Compound & Symmetry & Method & Remark & Result \\
\hline
RbYTe$_{2}$ & R3m & TASK & - & directional harmonic mean hole mass ⟨1/m$_{h}$*⟩⁻¹ 0.513 m₀ \\
NaBaAgSnTe$_{2}$S$_{2}$ & C2 & TASK & - & directional harmonic mean hole mass ⟨1/m$_{h}$*⟩⁻¹ 1.137 m₀ \\
AlAsSiS & P3m1 & r2SCAN+D3(BJ) & - & directional harmonic mean hole mass ⟨1/m$_{h}$*⟩⁻¹ 0.497 m₀ \\
TiAuAl & F-43m & GGA-PBEsol & doubtful & directional harmonic mean hole mass ⟨1/m$_{h}$*⟩⁻¹ 1.839 m₀ \\
Ag$_{2}$GaBSe$_{3}$S & P1 & r2SCAN meta-GGA & - & directional harmonic mean hole mass ⟨1/m$_{h}$*⟩⁻¹ 0.760 m₀; maximum zone-centre phonon frequency ω$_{max}$ of the modelled cell 596.0 cm^-1; excess enthalpy over a mechanical mixture of I-4 Ag$_{2}$GaBS$_{4}$ and I-4 Ag$_{2}$GaBSe$_{4}$ 0.892 meV/atom \\
Cs$_{2}$K$_{2}$BeSb$_{2}$ & R-3m & r2SCAN meta-GGA & doubtful & directional harmonic mean hole mass ⟨1/m$_{h}$*⟩⁻¹ 1.436 m₀ \\
In$_{2}$S$_{2}$Se & I4$_{1}$md & HSE06 hybrid DFT & doubtful & directional harmonic mean hole mass ⟨1/m$_{h}$*⟩⁻¹ 0.945 m₀ \\
CsZnInF$_{6}$ & P312 & r2SCAN+SOC & doubtful & directional harmonic mean hole mass ⟨1/m$_{h}$*⟩⁻¹ 6.089 m₀ \\
TiSnS4 & P2221 & SOGGA & - & directional harmonic mean hole mass ⟨1/m$_{h}$*⟩⁻¹ 1.389 m₀ \\
AlGa$_{2}$SbO$_{7}$ & Cm & TASK & doubtful & directional harmonic mean hole mass ⟨1/m$_{h}$*⟩⁻¹ 3.801 m₀ \\
P2Te2S & R-3m & HSE06+D3(BJ) & - & directional harmonic mean hole mass ⟨1/m$_{h}$*⟩⁻¹ 0.194 m₀; Voigt–Reuss–Hill shear modulus 40.57 GPa; VRH Young's modulus 96.92 GPa; C$_{11}$ 153.8 GPa; C$_{12}$ 25.10 GPa; C$_{13}$ 22.70 GPa \\
Ba$_{2}$AlO$_{3}$Br & P4/nmm & PBEsol+D3(BJ) & - & directional harmonic mean hole mass ⟨1/m$_{h}$*⟩⁻¹ 1.481 m₀ \\
CsSiTe$_{3}$ & P-1 & HISS+SOC & doubtful & directional harmonic mean hole mass ⟨1/m$_{h}$*⟩⁻¹ 1.056 m₀ \\
Li$_{2}$BeSi & F-43m & HLE16 & - & directional harmonic mean hole mass ⟨1/m$_{h}$*⟩⁻¹ 0.147 m₀ \\
Fr$_{2}$K$_{2}$OBrCl & I4mm & GGA-PBEsol & doubtful & directional harmonic mean hole mass ⟨1/m$_{h}$*⟩⁻¹ 1.696 m₀ \\
NaTl$_{2}$NbSe$_{4}$ & I-42m & vdW-DF-cx & doubtful & directional harmonic mean hole mass ⟨1/m$_{h}$*⟩⁻¹ 0.498 m₀ \\